First-principles data

Formula, System, Method, Remark, ΔE_B(Ta 4f7/2) relative to the substrate line [eV]
"bare cubic TaN(100), distorted", "surface Ta atom (bonded to 5 N, and to N of the adsorbate; 0.5 Å below the adsorbate-free surface's top heavy atom; one of 3 alike) beside intact adsorbed ZrCp(NMe2)3, coverage 0.65 per nm²", RPBE ΔSCF on r2SCAN+rVV10 geometries, "its lab check passed, but had no case like this; the thin slab distorts; the surface is metastable, as it has a lower form; the slab is probably too thin, so it may be 0.4 eV off", -0.13